r²SCAN+rVV10 gives a film of Li2ZrF6 (10-10) [P-31m] on GeF2 (101) [P212121] an interfacial work of separation of 0.354 J m⁻², a minimum interfacial distance of 1.95 Å and an interface dipole of 0.0724 eV.

r²SCAN+rVV10 gives a film of Co2MnSi (111) [Fm-3m] on Al2O3 (0001) [R-3c] (remark: this method failed a lab check: work of separation) an interfacial work of separation of 1.83 J m⁻².

r²SCAN+rVV10 predicts that a film of Al (100) [Fm-3m] on Nb3Te (100) [Pm-3n], fit 3 has an interfacial work of separation of 3.39 J m⁻², a minimum interfacial distance of 2.72 Å and an interfacial contact potential of 0.562 eV.

r²SCAN+rVV10 predicts that a film of K2O (111) [Fm-3m] on BaCu2O2 (100) [I41/amd] has an interfacial work of separation of 0.738 J m⁻², a minimum interfacial distance of 1.78 Å and an interface dipole of -1.74 eV.

r²SCAN+rVV10 gives a film of KF (100) [Fm-3m] on ZnTe (100) [F-43m] an interfacial work of separation of 0.364 J m⁻², a minimum interfacial distance of 2.02 Å and an interface dipole of -2.68 eV.

r²SCAN+rVV10 predicts that a film of HgCdTe2 (100) [P-4m2] [zincblende (110)] on GeAsSe (001) [Pnna] has an interfacial work of separation of 0.172 J m⁻², a minimum interfacial distance of 3.50 Å and an interface dipole of -0.0225 eV.

r²SCAN+rVV10 predicts that a film of MgSiN2 (010) [Pna21] on AlN (11-20) [P63mc] has an interfacial work of separation of 4.80 J m⁻², a minimum interfacial distance of 1.79 Å and an interface dipole of -0.423 eV.

r²SCAN+rVV10 gives a film of NaCl (110) [Fm-3m] on BaSiN2 (010) [Cmce] an interfacial work of separation of 0.388 J m⁻², a minimum interfacial distance of 2.66 Å and an interface dipole of 1.29 eV.

r²SCAN+rVV10 predicts that a film of BaSe (100) [Fm-3m] on Ag2SiS3 (001) [P21/c] has an interfacial work of separation of 0.748 J m⁻², a minimum interfacial distance of 2.59 Å and an interface dipole of -1.81 eV.

r²SCAN+rVV10 gives P4/nmm BiOBr(001) on P4/nmm LaSF(001) an interfacial work of separation of 0.627 J m⁻², a minimum interfacial distance of 3.17 Å and an interface dipole of -0.148 eV.

r²SCAN+rVV10 gives Fd-3m MgAl2O4(110) on Pnma SrHfO3(001) an interfacial work of separation of 2.82 J m⁻², a minimum interfacial distance of 1.79 Å and an interface dipole of 0.561 eV.

r²SCAN+rVV10 predicts that a film of BeO (0001)A [P63mc] on WS2 (0001) [P63/mmc] has an interfacial work of separation of 0.374 J m⁻², a minimum interfacial distance of 2.94 Å and an interface dipole of 0.0764 eV.

r²SCAN+rVV10 gives a film of Pd (100) [Fm-3m] on BaMoO3 (100) [Pm-3m] an interfacial work of separation of 2.27 J m⁻², a minimum interfacial distance of 2.15 Å and an interfacial contact potential of 1.89 eV.

r²SCAN+rVV10 predicts that a film of Ni3Se2 (10-11) [R32] on ZnSb2O6 (100) [P42/mnm] (remark: this method failed a lab check: work of separation) has an interfacial work of separation of 0.753 J m⁻².

r²SCAN+rVV10 gives Ta(110) on HfN(001) (rock salt structure) an interfacial work of separation of 3.31 J m⁻², a work of adhesion (lesser of the work of separation and twice the metal surface energy) of 3.31 J m⁻², a contact angle of 81.0 ° and an equilibrium interfacial distance d_0 of 2.23 Å.

r²SCAN+rVV10 gives a film of AgInS2 (110) [I-42d] on CdS (110) [F-43m] an interfacial work of separation of 1.08 J m⁻², a minimum interfacial distance of 2.50 Å and an interface dipole of 0.278 eV.

r²SCAN+rVV10 predicts that P-3m1 MgI2(0001) on R-3m RbHoSe2(11-20), fit 2 has an interfacial work of separation of 0.204 J m⁻², a minimum interfacial distance of 3.52 Å and an interface dipole of -0.0709 eV.

r²SCAN+rVV10 gives a film of ZrO2 (001) [P42/nmc] on CuGaS2 (110) [I-42d], fit 2 an interfacial work of separation of 1.10 J m⁻², a minimum interfacial distance of 1.88 Å and an interface dipole of -0.420 eV.

r²SCAN+rVV10 predicts that a film of ZnSe (110) [F-43m] on KDyS2 (10-14) [R-3m] has an interfacial work of separation of 0.542 J m⁻², a minimum interfacial distance of 2.39 Å and an interface dipole of 1.32 eV.

r²SCAN+rVV10 gives a film of RbF (100) [Fm-3m] on BaTiO3 (11-20) [R3m] an interfacial work of separation of 0.394 J m⁻², a minimum interfacial distance of 2.59 Å and an interface dipole of -1.95 eV.

r²SCAN+rVV10 predicts that I4/mmm BaO2(001) on F-43m SiGe(110) has an interfacial work of separation of 1.22 J m⁻², a minimum interfacial distance of 1.57 Å and an interface dipole of -0.249 eV.

r²SCAN+rVV10 gives a film of V3Sn (100) [Pm-3n] on InF3 (10-14) [R-3c] (remark: this method failed a lab check: work of separation) an interfacial work of separation of 2.53 J m⁻².

r²SCAN+rVV10 predicts that a film of Cu (100) [Fm-3m] on LiTl (100) [Pm-3m] has an interfacial work of separation of 2.01 J m⁻², a minimum interfacial distance of 2.61 Å and an interfacial contact potential of 0.683 eV.

r²SCAN+rVV10 gives a film of LiBr (100) [Fm-3m] on CaMoO4 (101) [I41/a], fit 3 an interfacial work of separation of 0.451 J m⁻², a minimum interfacial distance of 1.92 Å and an interface dipole of 0.714 eV.

r²SCAN+rVV10 gives F-43m GaSb(110) on P63/mmc MoTe2(0001) an interfacial work of separation of 0.236 J m⁻², a minimum interfacial distance of 3.74 Å and an interface dipole of -0.0136 eV.

r²SCAN+rVV10 gives a film of ZrO2 (101) [P42/nmc] on NiBr2 (0001) [R-3m] an interfacial work of separation of 0.379 J m⁻², a minimum interfacial distance of 3.28 Å and an interface dipole of 0.442 eV.

r²SCAN+rVV10 predicts that a film of AlAsO4 (01-12) [P3121] on GaPO4 (10-12) [P3121] has an interfacial work of separation of 1.78 J m⁻², a minimum interfacial distance of 1.74 Å and an interface dipole of -0.319 eV.

r²SCAN+rVV10 gives a film of ZnS (100) [F-43m] on GaN (11-20) [P63mc] an interfacial work of separation of 1.61 J m⁻², a minimum interfacial distance of 1.93 Å and an interface dipole of -0.630 eV.

r²SCAN+rVV10 gives a film of KMgF3 (100) [Pm-3m] on Al2O3 (100) [C2/m] an interfacial work of separation of 1.54 J m⁻², a minimum interfacial distance of 1.96 Å and an interface dipole of -1.06 eV.

r²SCAN+rVV10 gives a film of RbF (100) [Fm-3m] on BaO (100) [Fm-3m] an interfacial work of separation of 0.695 J m⁻², a minimum interfacial distance of 2.80 Å and an interface dipole of -0.726 eV.

r²SCAN+rVV10 gives a film of Sr2SnS4 (100) [Ama2] on MnO2 (100) [P42/mnm] an interfacial work of separation of 0.484 J m⁻², a minimum interfacial distance of 2.39 Å and an interface dipole of -2.49 eV.

r²SCAN+rVV10 predicts that a film of Ti3O (0001) [P-31c] on AlSb (111)A [F-43m], fit 2 (remark: this method failed a lab check: work of separation) has an interfacial work of separation of 2.69 J m⁻².